Calculated properties

| formula | case | theory | remark | result |
|---|---|---|---|---|
| cleavage of the Hf–O bond by HF in water for the Hf(OH)₃-OHf(OH)₃ cluster model of HfO₂ | 6 extra explicit H2O, [etchant] = 1 M, incoming ligand coordinates to the metal first | r²SCAN-D4/SMD//B3LYP-D4 | this method missed its lab check; the change with temperature is unreliable; the metal has fewer neighbors than in many solids, so may react far more easily than its film; the metal may hold too few waters; ωB97M-V's barriers on metals are below measured ones; forms with a further bridge, which can be much lower, were left out | log10 of the per-bond transition state theory rate in s⁻¹ at 80 °C in 1 M etchant 5.2 |
| amorphous SiO₂ (densified) | reaction Si-O + H2 → Si-H + H-O of one molecule with one Si-O bond, attack at the Si of one SiO4 unit, 1.61 Å bond taken as typical, leaving O shared by 2 Si with a bridging angle of 142° | rev-vdW-DF2 on r²SCAN+rVV10 geometries | barely checked against measurements; the glass is a bond-switching model; probably about 0.2 eV too low, to judge by coupled cluster on molecules | ΔE‡ (relative to the separated gas molecule and glass) 2.72 eV; activation energy E_a from the lowest-energy pre-reaction state at the bond 2.63 eV |